DFT results

formula	space group	case	functional	remark	highest phonon wavenumber at q = 0 (without LO–TO splitting) [cm-1]
pyrochlore scandium disilicate	-	-	PET-OMAD-S+D3(BJ) (machine-learned potential)	without LO-TO splitting	867
rhombohedral Au3BiInSn	R3, #146	+5.4% shear strain between [11-20] and [1-100]	PBEsol	without LO-TO splitting	152
tetragonal CaInMg	P4/nmm, #129	at 1 GPa	PBEsol	without LO-TO splitting	247
hexagonal Ga2STe	P63mc, #186	+1.6% biaxial strain in the (0001) plane	rVV10	without LO-TO splitting	276